DFT results

HSE06 predicts that Ta on Hf's site in HfO2 (Pca21) (net spin 1 μB at charge -4 and 0 μB at charge -5) (remark: an unsure charge correction; such barriers missed their lab check, and real ones can be far lower) has a classical electron capture barrier at charge -4 from the configuration coordinate diagram of 0.05 eV and a Marcus barrier for electron capture in charge state -4 of 0.05 eV.
LDA predicts that monoclinic (P21/c) Hf0.5Zr0.5O2 with Ge on 6.25% of the cation sites (clamped to the polar phase's (001) plane at -1% biaxial strain, in its own lowest orientation, one quasi-random Hf15Zr15Ge2O64 cell) (remark: not checked against measurements) has an average low-frequency dielectric constant at constant strain of 18.3, a static relative permittivity perpendicular to the film plane, strain held fixed, long axis along the normal and twofold axis lying in the plane of 15.4, an ε_∞ (mean) of 5.16, a minimum principal value of the static relative permittivity tensor at fixed strain of 15.2, an intermediate principal static dielectric constant at constant strain of 19.5 and a largest eigenvalue of the static dielectric tensor at fixed strain of 20.3.